Task: estimate the DFT-PBEsol result for the band of the O-H stretch of OH bonded to Si (one mode per cell) at the reacting site after the step Sn-O-H* + HfCl4 → Sn-O-HfCl3* + HCl (earlier: SnCl4 binds at O-H and loses Cl as HCl, then H2O replaces the grafted group's Cl with OH, releasing HCl (three times)) on α-cristobalite SiO2(101) with 4.9 single silanols per nm² (1.6 nm² cell) (remark: not checked against measurements; the product may have lower forms).
Answer: IR intensity per cell with the field normal to the surface 0.9 km/mol